Simulation summary

formula & symmetry & system & theory & calculated min. direct gap [eV] & observed \\
\hline
Si2CN4 & Aea2 & +2% biaxial strain in the (001) plane & HSE06@PBE & 5.796 & - \\
HgSrAsBr & Pmm2 & - & PBE & 0.833 & - \\
ZrHfBa$_{2}$O$_{6}$ & P4/mmm & - & PBEsol & 3.475 & - \\
Sn$_{2}$Ge$_{2}$SeS$_{2}$Te & Pm & +0.8% uniaxial strain along [001] & LDA & 0.520 & - \\
TiHfSi$_{2}$C$_{4}$ & P3m1 & +1.5% biaxial strain in the (0001) plane & GW (G0W0 from PBE) & 1.603 & - \\
Ti$_{2}$AlCuO$_{6}$ & R3 & -0.75% biaxial strain in the (0001) plane & rev-vdW-DF2 & 1.076 & - \\
AlIn$_{2}$As$_{3}$ & Imm2 & on the lattice of In2AlP3 & PBE & 0.747 & - \\
wurtzite aluminum antimonide & - & - & GW (G0W0 from PBE) & 1.701 & AlSb (zincblende, F-43m): smallest direct gap = 2.3 eV (0 K, at zone centre) \\